- In-Ga-Zn oxide (amorphous, 1:4:1 metal atomic ratio), O atom (bonded to 2 Ga and 1 Zn; 3.15 Å from the defect) at an O vacancy holding one H (charge +1; as H on metal; the missing O was bonded to 3 Ga; nearest metals Ga at 1.8 Å, Ga at 2.0 Å, Ga at 2.5 Å, Ga at 3.4 Å and In at 3.6 Å): r²SCAN (remark: not checked against measurements; a learned potential made the glass; without the cell's charged background, about 0.2 eV higher per unit of positive charge; with the core hole its sign may differ) O 1s XPS binding energy shift (initial-state approximation) referenced to the mean of all O sites in the defect-free film -0.33 eV, initial-state chemical shift of the O 1s XPS binding energy from the same atom's defect-free value 0.18 eV